Within RPBE, Ru diffusion along the coincidence interface of Rh(111) with Al-terminated α-Al2O3(0001) (matched at 3:1 surface cells, rotated by 30°, Al2O3 strained by -2.2% and -2.2%) (remark: the same calculation in r2SCAN missed its lab check; an idealized interface; not relaxed in its magnetic state; the cell's two interfaces act on each other across the thin layer) is found to have an energy of the Ru_Rh–V_Rh pair relative to the most stable Ru state there of 0.89 eV.